Simulation summary

Formula  Symmetry  System  expt.  Theory  Remark  Result
orthorhombic Sr2ZrO4  Pbam  +0.5% (010) biaxial strain  -  MACE-MPA-0+D3(BJ) (machine-learned potential)  -  volume 15.1 Å³ per atom
monoclinic PtNi2  P21/m  non-spin-polarized  -  r²SCAN  -  density of states within about 0.2 eV of the Fermi level 2.244 states/eV per atom; energy relative to the ferromagnetic start 151.7 meV per Ni atom
CoFe  Amm2  -1.5% uniaxial strain along [001], other dimensions held  unstrained Fe0.5Co0.5 (alloy): ordered moment = 2.9 μB (for Fe, neutron diffraction)  GGA-PBE  -  density of states within about 0.2 eV of the Fermi level 0.896 states/eV per atom; spin polarisation near the Fermi level -63.10 %; largest spin moment on one atom 2.665 μB; uniaxial stress, positive in tension -5.222 GPa
hexagonal TiMoN2  P-6  +3% (0001) biaxial strain  -  PET-OMat-S (machine-learned potential)  -  energy relative to the unstrained cell 31.48 meV/atom; mean in-plane stress, positive in tension 15.23 GPa
Cs6OBr4  R-3c  +1.6% biaxial strain in the (0001) plane  -  HSE06+D3(BJ)  -  theoretical band gap 2.85 eV
tetragonal BaMnPAs  I4/mmm  -  -  GGA-PBE  -  magnetic moment 0.00 μB per atom
tetragonal GaBP2  P-4m2  at the lattice parameters of InBP2  -  GGA-PBEsol  -  lowest optical phonon at the zone centre (negative if imaginary) 172.5 cm⁻¹
trigonal HfCrSb2  P-3m1  at the lattice parameters of TiCrSb2  -  GGA-PBEsol  -  mean distance to the nearest neighbour 2.692 Å; mean distance from the Hf site to its 8 nearest neighbours 2.848 Å
CdCl2-type nickel chloride  -  -  -  vdW-DF-C09  -  lowest optical phonon at the zone centre (negative if imaginary) 174.8 cm⁻¹
tetragonal ordered Hf0.5Ti0.5O2  I41/amd  -  Hf0.5Ti0.5O2 (orthorhombic, Pbcn): optical gap = 3.42 eV (film, annealed, indirect allowed transition, XPS Hf:Ti 0.38:0.62, optical absorption)  r²SCAN  -  theoretical band gap 4.05 eV
hexagonal Hg3AsSe4I  P63mc  under an applied pressure of 3 GPa  -  GGA-PBEsol  -  change in volume -9.790 %
rock-salt CsCl  Fm-3m  -  CsCl (Pm-3m): band gap = 8.3 eV  WC  -  theoretical smallest direct gap 5.202 eV
monoclinic CoAgCu2  C2/m  +3% (001) biaxial strain  -  MACE-MPA-0 (machine-learned potential)  -  energy relative to the unstrained cell 11.09 meV/atom; mean in-plane stress, positive in tension 4.090 GPa
rhombohedral IrAuCd4Al2  R3m  -  -  SevenNet-l3i5 (machine-learned potential)  -  lowest optical phonon at the zone centre (negative if imaginary) 29.72 cm⁻¹
trigonal CdZn2S3  P3m1  ε = -3.6% along [1-100], all other strain components zero  -  RPBE  -  theoretical smallest direct gap 1.569 eV
rhombohedral Rb2Sn2O3  R-3m  (0001)-plane biaxial strain: +1%, cell clamped out of plane  -  AM05  doubtful: the differences between the cells may be largely numerical noise or rounding  hole mass (harmonic mean over directions) 0.258 m_e
tetragonal Li2TaSbO6  P4/m  -  -  PET-OMAD-S (machine-learned potential)  -  volume 11.3 Å³ per atom
orthorhombic ZnSnSSe  Amm2  under an applied pressure of 6 GPa  -  vdW-DF  -  density of states within about 0.2 eV of the Fermi level 0.208 states/eV per atom; mean Fermi velocity 4.129 10⁵ m/s
hexagonal ordered W0.75Mo0.25S2  P-6m2  (0001)-plane biaxial strain: +2.4%, cell clamped out of plane  -  GFN1-xTB (tight binding)  -  hole mass (harmonic mean over directions) 0.664 m_e; energy relative to the unstrained cell 13.62 meV/atom; mean in-plane stress, positive in tension 5.078 GPa
vacancy-ordered double perovskite potassium hexabromostannate  Fm-3m  at the lattice parameters of K2SeBr6  -  GLLB-SC  -  theoretical band gap 2.54 eV
rhombohedral ReSTe  R3m  (0001)-plane biaxial strain: +2%, cell clamped out of plane  -  PBE+D3(BJ)  -  theoretical band gap 0.00 eV
monoclinic ordered Hf0.5Zr0.25Ti0.25O2  Pm  -2.4% (001) biaxial strain  -  PET-MAD-S 1.6 (machine-learned potential)  -  energy relative to the unstrained cell 10.72 meV/atom; mean in-plane stress, positive in tension -6.674 GPa
tetragonal CuSiSb2  P4/mmm  -  -  rSCAN  -  density of states within about 0.2 eV of the Fermi level 0.469 states/eV per atom
tetragonal AgTlSe2  I-4m2  -  -  LDA  -  density of states within about 0.2 eV of the Fermi level 0.533 states/eV per atom; mean Fermi velocity 5.853 10⁵ m/s